Br5CdClRbSb [P1]
functional: DFT (PBEsol)
volume: 36 A^3/atom

C8MoNb2Ta5 [C2/m], point defect Zr_{Nb}, 1 in 4
functional: DFT (r2SCAN)
substitution energy E_sub: -0.9 eV

B3Ca4LiN6 [Im-3m], point defect V_{B} (q = 0), 28-atom cell
functional: hybrid DFT (HSE06)
calculated maximum gap around the Fermi energy: 1.656 eV
calculated HOMO-LUMO gap: 0.963 eV
total spin moment per cell: 1 μ_B
maximum atom-resolved spin moment: 0.297 μ_B

AlGa2Hf3NiRh2 [Cm], point defect V_{Hf} (q = 0) (site 2 of 2), 27-atom cell, from the pure elements
functional: DFT (r2SCAN)
defect formation enthalpy ΔH_f: 3.6 eV

stannite Cu2HgSiTe4 [I-42m], point defect Cl_{Te}, 1 in 16
functional: DFT (r2SCAN)
total spin moment per cell: 1 μ_B
maximum atom-resolved spin moment: 0.288 μ_B

MgScZr [I4mm]
functional: PET-OMat-S (machine-learned potential)
volume: 23 A^3/atom

IrNb2Ta [P42/mmc], point defect V_{Ta} (q = 0), 32-atom cell, from the pure elements
functional: hybrid DFT (HSE06)
remark: doubtful: it includes the strain energy of another functional's geometry
defect formation enthalpy ΔH_f: 3.9 eV

TlFeBr3 [Pnma], (010) surface, 3.8 Å film
functional: DFT (PBEsol)
maximum atom-resolved spin moment: 3.337 μ_B

Cu2Sc2Zn3 [C2/m], point defect Cd_{Zn} (12-fold site), 1 in 12
functional: PET-OMat-S (machine-learned potential)
substitution energy E_sub: 0.4 eV

Hf6PtIn2 [P-62m], neutral B interstitial, 27-atom cell, from the pure elements
functional: DFT (r2SCAN)
defect formation enthalpy ΔH_f: 0.3 eV

AlPt2SrTi [I-4m2], point defect Hg_{Al}, 1 in 5
functional: r2SCAN+SOC
substitution energy E_sub: 1.3 eV

Co5Pd3 [R3m], (11-20)-oriented surface, 6.5 Å film
functional: DFT (PBEsol)
DOS near E_F (about ±0.2 eV): 1.153 states/eV per atom
spin polarization near the Fermi level: -65.10 %
maximum atom-resolved spin moment: 2.081 μ_B

Ta3Au2 [I4/mmm]
functional: DFT (PBEsol)
remark: without LO-TO splitting
top zone-centre optical mode: 183 cm^-1

Ga2N4SnZn [Pmm2], point defect N_{i} (q = 0), 32-atom cell
functional: hybrid DFT (HSE06)
calculated maximum gap around the Fermi energy: 0.604 eV
calculated HOMO-LUMO gap: 0.406 eV
total spin moment per cell: 1 μ_B
maximum atom-resolved spin moment: 0.229 μ_B

HfNiSc [Pnma]
functional: DFT (r2SCAN)
unit-cell edge length a: 6.425 Å
cell parameter along the b axis: 4.502 Å
lattice constant c: 7.665 Å
ρ: 8.452 g cm⁻³
mean NN distance: 2.506 Å
shortest interatomic distance: 2.486 Å

AlLiO2 [I41/amd], (110)-oriented surface, 8.2 Å film
functional: hybrid DFT (HSE06)
mean NN distance: 1.838 Å
slab thickness between the outermost nuclei: 6.960 Å
shortest interatomic distance: 1.741 Å

Al3CrLa2 [P63/mmc], (10-10)-oriented surface, 9.9 Å film
functional: hybrid DFT (HSE06)
work function Φ: 2.8 eV

Pt2Sn3 [P63/mmc], point defect Cu_{Pt}, 25% Cu
functional: LDA (VWN)
DOS near E_F (about ±0.4 eV): 0.342 states/eV per atom

Sc5Co [C2/m]
functional: PET-OMat-S (machine-learned potential)
lowest zone-centre optic mode frequency (negative when imaginary): 101.5 cm^-1

F6HSnTl [P1], point defect Nb_{Sn}, 1 in 4
functional: DFT (r2SCAN)
total spin moment per cell: 1 μ_B
maximum atom-resolved spin moment: 0.802 μ_B

Fe2LuSi2 [I4/mmm]
functional: HSE12s
calculated band-gap energy: 0.0 eV

Pb2SSe2Sn2Te [Amm2]
functional: r2SCAN+rVV10
remark: doubtful: the cell and its end members may not have kept one structure
mixing energy relative to Pb2Sn2S3Te and Pb2Sn2Se3Te in the Amm2 structure: 6.091 meV per atom

TaSi2 [P3112], W substituting for Ta, 1 in 9
functional: DFT (PBEsol)
substitution energy E_sub: 0.6 eV

Ni4Pt7 [P-1]
functional: MEAM (force field)
bulk modulus B_0: 248 GPa